First-principles data

CH₃OH* → CH₂OH* + H* on Ir(211) was studied in optB88-vdW//rev-vdW-DF2 (remark: the same calculation in rev-vdW-DF2 missed its lab check), where its activation barrier from the adsorbed reactant equals 0.56 eV and its energy of the transition state relative to the gas-phase reactant equals -0.37 eV.
Within RPBE//rev-vdW-DF2, CCC* → C2* + C* on Rh(211) is found to have an activation barrier from the adsorbed reactant of 1.01 eV.
Within r²SCAN+rVV10//rev-vdW-DF2, the elementary step Mo(CO)₂(NO)* + * → Mo(CO)(NO)* + CO* on Mo(111) (remark: the same calculation in rev-vdW-DF2 missed its lab check; further bonds break past the saddle) is found to have an activation barrier from the adsorbed reactant of 0.09 eV.
Within optB88-vdW//rev-vdW-DF2, the reaction SiClF2* → SiClF* + F* on Si/Ti-terminated C54-TiSi2(131) (axes a < b < c) (remark: the same calculation in rev-vdW-DF2 missed its lab check) is found to have an activation barrier from the adsorbed reactant of 0.44 eV.
Within r²SCAN+rVV10//rev-vdW-DF2, the reaction Al(CH3)2Cl* → Al(CH3)2* + Cl* on Al-terminated θ-CuAl2(001) precovered with 2.2 acac per nm² (1.83 nm² cell, acac: acetylacetonate) (remark: the same calculation in rev-vdW-DF2 missed its lab check on clean surfaces' barriers; the surface itself rearranges; the layer has a lower arrangement that the search missed; the saddle has no imaginary mode on a rigid slab) is found to have an activation barrier from the adsorbed reactant of 0.79 eV.
Within rev-vdW-DF2, the elementary step CH₂OH* + * → CH₂* + OH* on Pt(111) (remark: this method missed its lab check) is found to have an activation barrier from the adsorbed reactant of 1.40 eV.
the reaction Hf(N(CH3)2)4* → Hf(CH3NCH2)(N(CH3)2)3* + H* on Hf/N-terminated HfN(100) was studied in optB88-vdW//rev-vdW-DF2 (remark: the same calculation in rev-vdW-DF2 missed its lab check; the program warned about an electronic state; the barrier may be too low, as DFT didn't follow the whole path), where its activation barrier from the adsorbed reactant equals 0.42 eV and its energy of the transition state relative to the gas-phase reactant equals -3.05 eV.
Within RPBE//rev-vdW-DF2, SiH₄* dissociation into SiH₃* + H* on ScSi(010) (Sc/Si termination, c < a < b setting) is found to have an activation barrier from the adsorbed reactant of 0.31 eV and an energy of the transition state relative to the gas-phase reactant of -0.32 eV.
the reaction Co(tmeda)* → Co(CH3N(CH3)CH2CHN(CH3)CH3)* + H* on Co(0001) (tmeda: tetramethylethylenediamine) was studied in rev-vdW-DF2 (remark: this method missed its lab check; the barrier may be too low, as DFT didn't follow the whole path), where its activation barrier from the adsorbed reactant equals 1.45 eV.
the reaction C2H5* → CH3* + CH2* on Mo/N-terminated β-Mo2N(001) was studied in r²SCAN+rVV10//rev-vdW-DF2 (remark: the same calculation in rev-vdW-DF2 missed its lab check), where its activation barrier from the adsorbed reactant equals 1.25 eV.
bond cleavage in CHCHCCH* yielding CHCCH* and CH* on a hexagonal MoSi₂(101̄1) surface terminated by Si atoms was studied in r²SCAN+rVV10//rev-vdW-DF2 (remark: the same calculation in rev-vdW-DF2 missed its lab check), where its activation barrier from the adsorbed reactant equals 1.62 eV.
Within RPBE//rev-vdW-DF2, CH₃NH₂(a) → CH₃NH(a) + H(a) on the Si-terminated (111) face of NiSi₂ is found to have an activation barrier from the adsorbed reactant of 0.99 eV and an energy of the transition state relative to the gas-phase reactant of 0.50 eV.
the reaction CHC* → C2* + H* on Ru(0001) precovered with 11.8 F per nm² (1.02 nm² cell) was studied in rev-vdW-DF2 (remark: this method missed its lab check on clean surfaces' barriers; the layer rearranges into a higher form than its reference, and a lower one may exist), where its activation barrier from the adsorbed reactant equals 1.88 eV, its reverse activation barrier from the separately adsorbed products equals 0.35 eV and its energy of the transition state less that on the clean surface, both relative to the gas equals 2.52 eV.
Within optB88-vdW//rev-vdW-DF2, the decomposition of surface-bound AlH(CH₃)₂F to surface-bound AlH(CH₃)F and CH₃ on aluminum-terminated Al₃Ta(110) (remark: the same calculation in rev-vdW-DF2 missed its lab check) is found to have an activation barrier from the adsorbed reactant of 0.97 eV.
Within r²SCAN+rVV10//rev-vdW-DF2, the reaction CH3CHCH2N(CH3)CH3* → CH3CCH2N(CH3)CH3* + H* on Ni/Si-terminated NiSi(111) (remark: the same calculation in rev-vdW-DF2 missed its lab check) is found to have an activation barrier from the adsorbed reactant of 1.17 eV.
the cleavage of cyclo[CH(SiCl)CHCHCHCH]* to C5H5* and SiCl* over Si-terminated RhSi(011) (MnP-type cell with b < a < c) was studied in r²SCAN+rVV10//rev-vdW-DF2 (remark: the same calculation in rev-vdW-DF2 missed its lab check), where its activation barrier from the adsorbed reactant equals 0.78 eV.